Computed values

crystal; space group; system; theory; remark; result
clean (001) face of HfO2 in the monoclinic phase; -; "N atom (bonded to H and 2 Si; donating an H bond to O) of intact adsorbed SiMe3(NHSiMe3), adsorbed at a surface density of 0.95 × 10¹⁴ per cm²"; HSE06 ΔSCF on r2SCAN+rVV10 geometries; "its lab check passed, but had no case like this; the surface is metastable, as it has a lower form; at best metastable, as a reacted form is lower; a bond of the surface opens"; N 1s binding energy (referenced to the vacuum level of the adsorbate-free surface, calibrated to one measured line) 402.87 eV
Al3Ni2; P-3m1, trigonal; bismuth incorporated on the aluminum sublattice, lowest-energy inequivalent site, rich limits bounded by the elemental phases or spontaneous vacancy formation, competing compounds not considered; DFT-r2SCAN; not checked against measurements; "defect formation energy of dissolved Bi, Ni-rich chemical potentials, bulk Bi reference 1.00 eV; defect formation energy of dissolved Bi, Al-rich chemical potentials, bulk Bi reference 2.07 eV"
splitting of adsorbed Ta(CH3O)5(NH3) into adsorbed Ta(CH3O)5(NH2) and one hydrogen adatom on the nitrogen-terminated (10-11) plane of epsilon-phase TaN; -; -; harmonic transition-state theory on rev-vdW-DF2; "this method missed its lab check on barriers; the barrier may be too low, as DFT didn't follow the whole path"; "log10 of the rate constant of the forward reaction in s⁻¹ at 200 °C 1.8; log10 of the rate constant of the forward reaction in s⁻¹ at 300 °C 3.7; log10 of the rate constant of the forward reaction in s⁻¹ at 400 °C 5.0; log10 of the reverse rate coefficient in s⁻¹ per surface site at 300 °C, for unit coverages of the reacting species 0.2"
Ni at the Σ9 (221)[1-10] symmetric tilt grain boundary in bcc Mo; -; one solute atom per 0.89 nm²; DFT-r2SCAN; only its sign was checked against measurements; "solute-induced change in the work of separation per solute atom in the Rice-Wang model, lowest-energy site on either fracture surface (negative = embrittling) 0.55 eV; ΔW_sep per unit area with the solute on its preferred fracture surface, at the most stable site 0.10 J m⁻²"
ClF3 over fluorinated c-In2O3(111) (bixbyite, 3.4 F_br per nm²); -; coverage 0.56 per nm², reacted: split into FCl (on O) and 2 × F (on In), 2 Cl-F bonds opened; rev-vdW-DF2//r2SCAN+rVV10; "not checked against measurements; other products may be lower"; reactive adsorption energy from the gas (negative if exothermic) -2.40 eV
bare Ru(0001); -; band of the umbrella of CH3 bonded to Si (2 modes per cell) at the reacting site after the step SiMe3* → SiMe2* + Me* (earlier: SiMe3(NMe2) dissociates at its bond to NMe2), 1.0 nm² cell; rev-vdW-DF2; "such values missed their lab check in r2SCAN+rVV10; the product may have lower forms"; intensity-weighted mean harmonic frequency 1215 cm-1
fluorinated hexagonal La2O3(0001), with 15.0 F per nm²; -; "band of the La-F stretch of F bonded to three La (mixed with the symmetric La-F stretch of F bonded to two La; antisymmetric La-F stretch of F bonded to three La; one mode per cell), 1.2 nm² per periodic cell"; DFT-PBEsol; "not checked against measurements; one of several forms of this termination; less sure, as it couples to atoms that were held"; IR intensity per cell with the field normal to the surface 17 km/mol
clean W(110); -; band of the C-O stretch of O bonded to C and W (one mode per cell) at the reacting site after the step Mo(CO)6 → Mo(CO)5* + CO*, 1.1 nm² per periodic cell; r2SCAN+rVV10; "such values missed their lab check in r2SCAN+rVV10; the product may have lower forms"; harmonic frequency ω 1208 cm-1
Ni(EtCp)2 adsorbed on Al-terminated NiAl(100); -; -; optB88-vdW//rev-vdW-DF2; the same calculation in rev-vdW-DF2 missed its lab check; "Ead (negative = bound) -2.40 eV; E_f [reference phases: Ni(s), CH4(g), H2(g)] 12.65 eV"
α-quartz SiO2; P3221; gallium–germanium defect pair (GaSi–GeSi), charge 0, spin 1/2, about C1 symmetry, nucleus: Ga with 4 O at 1.75 to 2.01 Å, part of the defect, 2.01 Å from the atom with the most spin; r2SCAN on HSE06 geometries; HSE06, which gave the structure, may spread the hole too far; "CQ(⁶⁹Ga) 61.6 MHz; N↑ − N↓ in the atom's Voronoi cell -0.010 electrons"
zinc-blende InP; F-43m; Au on In's site, charge +1, spin 3/2, about Td symmetry, nucleus: In with 4 P at 2.56 Å, 7.24 Å from the atom with the most spin, mean of 12 alike; r2SCAN on HSE06 geometries; "the ground state is unsure; the isotropic part lacks core polarization; in a test radical the isotropic part was over 25% off the all-electron value"; "isotropic hyperfine coupling constant a_iso for ¹¹⁵In -1.71 MHz; axial hyperfine parameter b for indium-115 (with A∥ = a + 2b) 0.56 MHz"
ZnTe; F-43m; interstitial iron (Fe_{i}); DFT-HSE06; "a lower state may be missing; a charge may not be stable; this method missed its lab check"; highest thermodynamically stable charge state 2 e
clean p(2×2)-reconstructed Ge(100) surface with asymmetric dimers; -; "band of the antisymmetric N-C stretch of CH3 bonded to N (mixed with the rock of CH3 bonded to N; the lower in wavenumber of 2 such; one mode per cell) at the reacting site after the step Hf(NMe2)4 → Hf(NMe2)3* + NMe2*, 1.3 nm² per periodic cell"; r2SCAN+rVV10; "not checked against measurements; the product may have lower forms"; IR intensity per cell with the field normal to the surface 1.7 km/mol
TaAl3; I4/mmm; D0₂₂, equal biaxial tensile strain within the (001) plane, zero stress along the plane normal; DFT-PBEsol; -; "true stress averaged over the two in-plane directions at ε_biax = 0.8% 2.59 GPa; true stress averaged over the two in-plane directions at ε_biax = 2% 6.09 GPa; true stress averaged over the two in-plane directions at ε_biax = 4% 11.0 GPa; true stress averaged over the two in-plane directions at ε_biax = 6% 14.8 GPa; true stress averaged over the two in-plane directions at ε_biax = 8% 17.7 GPa; true stress averaged over the two in-plane directions at ε_biax = 10% 19.8 GPa"
amorphous phase of In-Ga-Zn-O with 2:3:1 cation stoichiometry; -; O atom (neighbours Ga at 1.83 Å (which has 4 O), Ga at 1.92 Å (5 O), In at 2.40 Å (6 O)), pristine structure from quench run 4; LAK ΔSCF on r2SCAN geometries; "not checked against measurements; a learned potential made the glass"; O 1s binding energy relative to the average for oxygen in the defect-free film -0.23 eV
2H-AlN; -; yttrium–zinc defect pair (YAl–ZnAl), charge +1, spin 1, about C1 symmetry, nucleus: Al with 4 N at 1.87 to 1.91 Å, 4.34 Å from the atom with the most spin; r2SCAN on HSE06 geometries; the isotropic part lacks core polarization; "²⁷Al isotropic hyperfine coupling constant -10.6 MHz; ²⁷Al dipolar hyperfine coupling b (A∥ = a_iso + 2b) 0.45 MHz"